Calculations on a Cr-on-Si substitution (Cr_Si) in orthorhombic Si2N2O (disilicon dinitride oxide) (space group Cmc2_1) (charge -1, spin 3/2, about C1 symmetry, nucleus: Si with 1 O at 1.62 Å and 3 N at 1.66 to 1.74 Å, 3.02 Å from the atom with the most spin) with PBEsol on HSE06 geometries yield a Voronoi spin population of the atom of 0.016 electrons.

With DD-PBE0 on HSE06 geometries, we obtain for F on O's site next to F on O's site in HfO2 (space group Pca21) (charge -1, spin 1/2, on the O site with 3 Hf at a mean 2.10 Å and the O site with 4 Hf at a mean 2.18 Å, about C1 symmetry, nucleus: Hf with 6 O at 2.13 to 2.23 Å and 1 F at 2.30 Å, 3.31 Å from the atom with the most spin) (remark: this charge is never the stable one; the electron may be partly the host's own) a Voronoi spin population of the atom of 0.065 electrons.

Calculations on a vanadium-on-Si substitution complexed with a F-on-C substitution in 4H-silicon carbide (4H polytype, charge 0, spin 1, on the hexagonal site of Si and the quasi-cubic site of C, about Cs symmetry, nucleus: V with 1 F at 1.95 Å and 3 C at 1.99 to 2.01 Å, part of the defect and with the most spin) with r²SCAN on HSE06 geometries yield a Voronoi spin population of the atom of 1.806 electrons.

With r²SCAN on HSE06 geometries, we obtain for a lattice vacancy complexed with a substitutional C atom (V_Ge–C_Ge) in diamond-cubic germanium (at the measured lattice, charge -2, spin 1, about Cs symmetry, nucleus: Ge with 4 Ge at 2.46 to 2.51 Å, 4.92 Å from the atom with the most spin, mean of 2 alike) a Voronoi spin population of the atom of 0.022 electrons.

With r²SCAN on HSE06 geometries, we obtain for interstitial H complexed with a F-on-O substitution (H_i–F_O) in cubic yttrium(III) oxide (space group Ia-3) (charge -1, spin 1/2, about C1 symmetry, nucleus: Y with 5 O at 2.20 to 2.34 Å and 1 F at 2.35 Å, with the most spin) a Voronoi spin population of the atom of 0.202 electrons.

Calculations on a P vacancy complexed with a Si-on-In substitution (V_P–Si_In) in zinc blende indium(III) phosphide (space group F-43m) (charge +1, spin 1/2, about Cs symmetry, nucleus: In with 4 P at 2.54 to 2.61 Å, 4.03 Å from the atom with the most spin, mean of 2 alike) with DFT-HSE06 yield a Voronoi spin population of the atom of 0.028 electrons, a s contribution to the site's PAW-sphere spin magnetisation of 0.007 electrons, a PAW-sphere p spin population of the atom of 0.022 electrons and an atomic d spin population ρ_d (PAW sphere) of 0.004 electrons.

Calculations on an O interstitial complexed with a Ti-on-In substitution (O_i–Ti_In) in bixbyite indium sesquioxide (charge +2, spin 1/2, on the In site with 6 O at a mean 2.19 Å, about C1 symmetry, nucleus: Ti with 7 O at 1.91 to 2.13 Å, part of the defect, 2.13 Å from the atom with the most spin) with DD-PBE0 on HSE06 geometries yield a Voronoi spin population of the atom of -0.017 electrons.

With r²SCAN on HSE06 geometries, we obtain for Fe on C's site in C (space group Fd-3m) (charge -1, spin 1/2, about C3v symmetry, nucleus: C with 4 C at 1.52 to 1.55 Å, 3.84 Å from the atom with the most spin, mean of 3 alike) a Voronoi spin population of the atom of 0.018 electrons.

With r²SCAN on HSE06 geometries, we obtain for Cl on O's site next to Si on Al's site in α-Al2O3 (space group R-3c) (charge -1, spin 1/2, about C1 symmetry, nucleus: Cl with 3 Al at 2.13 to 2.22 Å, part of the defect, 2.71 Å from the atom with the most spin) a Voronoi spin population of the atom of 0.073 electrons.

Calculations on a Zn-on-Sn substitution complexed with a Nb-on-Sn substitution (Zn_Sn–Nb_Sn) in rutile stannic oxide (charge 0, spin 1/2, about Cs symmetry, nucleus: Sn with 6 O at 2.00 to 2.17 Å, 2.17 Å from the atom with the most spin) with PBEsol on HSE06 geometries yield a Voronoi spin population of the atom of -0.006 electrons.

With DD-PBE0 on HSE06 geometries, we obtain for a Ge-on-Ga substitution complexed with a Fe-on-Ga substitution (Ge_Ga–Fe_Ga) in hexagonal gallium(III) nitride (charge 0, spin 2, about C1 symmetry, nucleus: Ga with 4 N at 1.94 to 1.95 Å, 3.22 Å from the atom with the most spin) a Voronoi spin population of the atom of 0.006 electrons.

With PBEsol on HSE06 geometries, we obtain for a Rh-on-Si substitution (Rh_Si) in beta-silicon nitride (charge -2, spin 3/2, about Cs symmetry, nucleus: Rh with 4 N at 2.00 to 2.07 Å, part of the defect and with the most spin) a Voronoi spin population of the atom of 1.861 electrons.

Calculations on Ti on Zr's site next to a vacancy of O in monoclinic ZrO2 (space group P21/c) (charge -1, spin 1/2, on the O site with 3 Zr at a mean 2.09 Å, about C1 symmetry, nucleus: Zr with 6 O at 2.04 to 2.29 Å, 3.85 Å from the atom with the most spin) with DD-PBE0 on HSE06 geometries yield a Voronoi spin population of the atom of -0.104 electrons.

Calculations on a P-on-Si substitution complexed with a La-on-Hf substitution (P_Si–La_Hf) in zircon-type hafnium orthosilicate (charge +1, spin 1/2, about C2v symmetry, nucleus: Si with 4 O at 1.61 to 1.62 Å, 1.62 Å from the atom with the most spin) with DFT-HSE06 yield a Voronoi spin population of the atom of -0.011 electrons, a s contribution to the site's PAW-sphere spin magnetisation of -0.002 electrons, a PAW-sphere p spin population of the atom of -0.005 electrons and an atomic d spin population ρ_d (PAW sphere) of -0.005 electrons.

Calculations on a Ga vacancy complexed with a S-on-P substitution (V_Ga–S_P) in 3C-gallium(III) phosphide (charge -1, spin 1/2, about Cs symmetry, nucleus: Ga with 4 P at 2.33 to 2.38 Å, 2.33 Å from the atom with the most spin, mean of 2 alike) with PBEsol on HSE06 geometries yield a Voronoi spin population of the atom of 0.008 electrons.

With DD-PBE0 on HSE06 geometries, we obtain for Ga on Hf's site next to La on Zr's site in HfZrO4 (space group Pc) (polar orthorhombic phase, Hf and Zr in alternate (001) planes, charge -1, spin 1/2, about C1 symmetry, nucleus: Hf with 7 O at 2.02 to 2.31 Å, 2.12 Å from the atom with the most spin) (remark: this charge is never the stable one) a Voronoi spin population of the atom of -0.002 electrons.

Calculations on a vacancy of O next to a vacancy of Si in ZrSiO4 (space group I41/amd) (charge -3, spin 1/2, about Cs symmetry, nucleus: Si with 4 O at 1.62 Å, 3.65 Å from the atom with the most spin) with r²SCAN on HSE06 geometries yield a Voronoi spin population of the atom of 0.005 electrons.

With DFT-HSE06, we obtain for interstitial Ca (Ca_i) in c-silicon (charge 0, spin 1, about C3v symmetry, nucleus: Si with 4 Si at 2.35 to 2.36 Å, 5.99 Å from the atom with the most spin, mean of 3 alike) (remark: probably depends on the cell's size) a Voronoi spin population of the atom of 0.008 electrons and a s contribution to the site's PAW-sphere spin magnetisation of 0.003 electrons.

With r²SCAN on HSE06 geometries, we obtain for a N-on-O substitution complexed with a N-on-O substitution (N_O–N_O) in hexagonal lanthanum(III) oxide (space group P-3m1) (charge +3, spin 1/2, on the O site with 4 La at a mean 2.39 Å and the O site with 4 La at a mean 2.39 Å, about Ci symmetry, nucleus: La with 6 O at 2.34 to 2.71 Å and 1 N at 2.98 Å, 2.98 Å from the atom with the most spin, mean of 2 alike) a Voronoi spin population of the atom of 0.001 electrons.

With DFT-HSE06, we obtain for interstitial K complexed with a C-on-Si substitution (K_i–C_Si) in quartz (silicon dioxide) (space group P3_221) (charge 0, spin 1/2, about C1 symmetry, nucleus: Si with 4 O at 1.60 to 1.62 Å, 2.86 Å from the atom with the most spin) a Voronoi spin population of the atom of 0.017 electrons, a s contribution to the site's PAW-sphere spin magnetisation of 0.004 electrons, a PAW-sphere p spin population of the atom of 0.007 electrons and an atomic d spin population ρ_d (PAW sphere) of 0.004 electrons.

Calculations on a Zr-on-Al substitution complexed with a C-on-N substitution (Zr_Al–C_N) in w-aluminum nitride (charge -1, spin 1/2, about Cs symmetry, nucleus: Zr with 4 N at 2.09 to 2.78 Å and 1 C at 2.14 Å, part of the defect and with the most spin) with DD-PBE0 on HSE06 geometries yield a Voronoi spin population of the atom of 0.485 electrons.

With DFT-HSE06, we obtain for Mo on Ti's site in rutile TiO2 (space group P42/mnm) (charge -1, spin 3/2, about D2h symmetry, nucleus: Ti with 6 O at 1.92 to 2.00 Å, 3.56 Å from the atom with the most spin, mean of 4 alike) a Voronoi spin population of the atom of 0.038 electrons, a s contribution to the site's PAW-sphere spin magnetisation of 0.001 electrons, a PAW-sphere p spin population of the atom of 0.001 electrons and an atomic d spin population ρ_d (PAW sphere) of 0.038 electrons.